Computed values

low-density amorphous structure of InGaZnO4 at 5.53 grams per cubic centimetre, 13 O atoms (those within 4 Å of the defect) at an O vacancy holding one H (charge +1; as H on metal; the missing O was bonded to 2 In and 1 Ga; nearest metals Ga at 2.0 Å, In at 2.1 Å, In at 2.7 Å, Ga at 3.0 Å and Zn at 3.3 Å) by r²SCAN (remark: not checked against measurements; a learned potential made the glass; without the cell's charged background, about 0.2 eV higher per unit of positive charge) → mean initial-state O 1s binding-energy shift (relative to the same atoms without the defect) 0.19 eV